{"formula": "loss of one H atom from adsorbed Ir(CH2CHCH2)3 to the Ir(111) surface, leaving Ir(CH2CHCH2)2(CH2CCH2)* and H*, at an oxygen precoverage of 7.4 atoms per nm²", "case": "slab cell with a surface area of 1.61 nm²", "xc": "rev-vdW-DF2", "remark": "this method missed its lab check on clean surfaces' barriers; the barrier may be far too high, as the path may not begin at the reactant's lowest pose; any barrier to entering the layer is left out", "apparent activation energy relative to the gas-phase reactant [eV]": -0.52}
{"formula": "SiHCl3* → SiCl3* + H* on the Si-terminated MnP-type RhSi(011) surface (b < a < c setting) with 12.6 Si nm⁻² preadsorbed", "case": "slab cell with a surface area of 1.58 nm²", "xc": "RPBE//rev-vdW-DF2", "remark": "the search may have missed a lower arrangement of the layer", "apparent activation energy relative to the gas-phase reactant [eV]": 0.75}
{"formula": "loss of one O atom from adsorbed RuOF4 to the Ru(0001) surface, leaving RuF4* and O*, at a boron precoverage of 23.6 atoms per nm²", "case": "slab cell with a surface area of 1.02 nm²", "xc": "optB88-vdW//rev-vdW-DF2", "remark": "the same calculation in rev-vdW-DF2 missed its lab check on clean surfaces' barriers; the layer has a lower arrangement that the search missed; the surface itself rearranges; the layer rearranges into a higher form than its reference, and a lower one may exist; the search may have missed a lower arrangement of the layer; further bonds break past the saddle", "apparent activation energy relative to the gas-phase reactant [eV]": -4.67}
{"formula": "H2O2* decomposition to OOH* and H* on the (111) face of rhodium carrying 1.9 acetylacetonate groups per square nanometer", "case": "1.57 nm² cell, acac: acetylacetonate", "xc": "optB88-vdW//rev-vdW-DF2", "remark": "the same calculation in rev-vdW-DF2 missed its lab check on clean surfaces' barriers; any barrier to entering the layer is left out; only an estimate, as no saddle converged; a reactant or product has no intact minimum; further bonds break past the saddle", "apparent activation energy relative to the gas-phase reactant [eV]": -0.34}
{"formula": "reaction HF* → F* + H* on Ru/Si-terminated CsCl-type RuSi(110) precovered with 14.4 F per nm²", "case": "slab cell with a surface area of 0.97 nm²", "xc": "optB88-vdW//rev-vdW-DF2", "remark": "the same calculation in rev-vdW-DF2 missed its lab check on clean surfaces' barriers; the layer has a lower arrangement that the search missed; the surface itself rearranges; counts from the reactant's rearranged layer; the search may have missed a lower arrangement of the layer; may include a further rebuilding of the surface; the layer is metastable", "apparent activation energy relative to the gas-phase reactant [eV]": 1.25}
{"formula": "the reaction CoCp(CO)2* → Co(CO)2* + (Cp)* on Si-terminated CoSi2(111) precovered with 6.1 Co per nm²", "case": "1.49 nm² cell", "xc": "optB88-vdW//rev-vdW-DF2", "remark": "the same calculation in rev-vdW-DF2 missed its lab check on clean surfaces' barriers; DFT didn't follow the whole path", "apparent activation energy relative to the gas-phase reactant [eV]": -2.17}
{"formula": "dissociation of adsorbed Cp2MoH2 into adsorbed CpMoH2 and Cp on the Mo(110) surface bearing 6.8 O per square nanometre", "case": "slab cell with a surface area of 1.75 nm²", "xc": "RPBE//rev-vdW-DF2", "apparent activation energy relative to the gas-phase reactant [eV]": -1.26}
{"formula": "reaction SiH3N(CH3)2* → N(CH3)2* + SiH3* on Ni-terminated δ-Ni2Si(100) (axes b < a < c) precovered with 5.7 CO per nm²", "case": "slab cell with a surface area of 1.05 nm²", "xc": "rev-vdW-DF2", "remark": "this method missed its lab check on clean surfaces' barriers; the layer rearranges into a higher form than its reference, and a lower one may exist; only an estimate, as no saddle converged", "apparent activation energy relative to the gas-phase reactant [eV]": -0.77, "change in apparent activation energy relative to the clean surface, both measured from the gas phase [eV]": 0.60}
{"formula": "reaction Ru(C6H6)(chd)* → Ru(chd)* + C6H6* on Al-terminated RuAl(100) precovered with 16.1 H per nm²", "case": "1.61 nm² cell, chd: 1,3-cyclohexadiene", "xc": "rev-vdW-DF2", "remark": "this method missed its lab check on clean surfaces' barriers; any barrier to entering the layer is left out; DFT didn't follow the whole path", "apparent activation energy relative to the gas-phase reactant [eV]": -0.44}
{"formula": "elementary step SiH3CH3* → SiH2CH3* + H* on the Si termination of tetragonal MoSi2(112) at 16.9 nm⁻² F precoverage", "case": "slab cell with a surface area of 1.24 nm²", "xc": "rev-vdW-DF2", "remark": "this method missed its lab check on clean surfaces' barriers; the layer has a lower arrangement that the search missed; the surface itself rearranges; the layer rearranges into a higher form than its reference, and a lower one may exist; may include a further rebuilding of the surface; only an estimate, as no saddle converged", "apparent activation energy relative to the gas-phase reactant [eV]": 1.27}
{"formula": "CoH(PF3)4* dissociation to Co(PF3)4* and H* on the Co/Si-terminated CoSi(100) surface at a preadsorbed Co coverage of 20.5 nm⁻²", "case": "slab cell with a surface area of 1.56 nm²", "xc": "optB88-vdW//rev-vdW-DF2", "remark": "the same calculation in rev-vdW-DF2 missed its lab check on clean surfaces' barriers", "apparent activation energy relative to the gas-phase reactant [eV]": -0.78}
{"formula": "SiHCl3(a) → SiCl3(a) + H(a) on Si-terminated NbSi2(10-12) predosed to a coverage of 9.1 Cl atoms/nm²", "case": "slab cell with a surface area of 1.53 nm²", "xc": "rev-vdW-DF2", "remark": "this method missed its lab check on clean surfaces' barriers; the layer has a lower arrangement that the search missed; the surface itself rearranges; counts from the reactant's rearranged layer; the top may be too high, as its layer is in a higher form than the reactant's; the search may have missed a lower arrangement of the layer; may include a further rebuilding of the surface", "apparent activation energy relative to the gas-phase reactant [eV]": 1.39}
{"formula": "elementary step SiH3Cl* → SiH3* + Cl* on the Ni/Si-terminated NiSi(111) surface precovered by 1.9 Me-amd nm⁻²", "case": "1.54 nm² cell, Me-amd: N,N'-dimethylacetamidinate", "xc": "optB88-vdW//rev-vdW-DF2", "remark": "the same calculation in rev-vdW-DF2 missed its lab check on clean surfaces' barriers; the saddle has no imaginary mode on a rigid slab; the layer rearranges into a higher form than its reference, and a lower one may exist; the search may have missed a lower arrangement of the layer; a lower path, on which other bonds change too, may exist; the barrier may be too low, as DFT didn't follow the whole path; getting through the layer probably has a higher barrier", "apparent activation energy relative to the gas-phase reactant [eV]": -0.03}
{"formula": "the reaction Al(C2H5)3* → Al(C2H5)2* + C2H5* on Al/Rh-terminated RhAl(110) precovered with 15.8 Rh per nm²", "case": "1.01 nm² cell", "xc": "rev-vdW-DF2", "remark": "this method missed its lab check on clean surfaces' barriers", "apparent activation energy relative to the gas-phase reactant [eV]": -2.99, "change in apparent activation energy relative to the clean surface, both measured from the gas phase [eV]": -1.50}
{"formula": "reaction Sc(Me-amd)Cp2* → Sc(cyclo[CCHCHCHCH])(Me-amd)(Cp)* + H* on Al/Sc-terminated Al3Sc(111) precovered with 6.9 CH3 per nm²", "case": "2.03 nm² cell, Me-amd: N,N'-dimethylacetamidinate", "xc": "RPBE//rev-vdW-DF2", "apparent activation energy relative to the gas-phase reactant [eV]": 3.35}